PtCoNi2Si8 (R-3m), at 6 GPa; MS-PBEl; density of states within about 0.4 eV of the Fermi level: 0.192 states/eV per atom
Ag3CoNi2Sn6 (#6); r2SCAN; density of states within about 0.4 eV of the Fermi level: 0.488 states/eV per atom